Calculated properties

[PBEsol] Si: silicon with 3 O and 1 Si added, structure 1c6585: total energy change from the initial state = -0.10 eV